Computed values

compound & space group & functional & net spin moment [Bohr magnetons per atom] \\
\hline
lutetium titanium tantalum silicide Lu₂TiTa₂Si₄ & Pnma, #62 & r2SCAN & 0.00 \\
BiHg₄K₂₄AsTe₁₀ & R3m, #160 & r2SCAN+rVV10 & 0.00 \\
PbO & Pnma & r2SCAN+rVV10 & 0.00 \\
rock-salt AgI & - & HSE06+D3 & 0.00 \\
titanium sulfide Ti₂₀S₂₁ & Pmm2, #25 & r2SCAN+rVV10 & 0.00 \\
LaPt4B & P6/mmm & r2SCAN & 0.00 \\
zirconium silicide Zr₂Si₃ & Pmma, #51 & r2SCAN & 0.00 \\
Zr8ON10 & R-3m & r2SCAN & 0.00 \\
Ti₄GaGe₃Te₄ & P4̄2m, #111 & r2SCAN & 0.00 \\
barium indium selenide BaIn₂Se₄ & Pnma, #62 & r2SCAN+rVV10 & 0.00 \\
TlBiO3 & Pca21 & r2SCAN+rVV10 & 0.00 \\
rock-salt CoO & Fm-3m & r2SCAN & 0.00 \\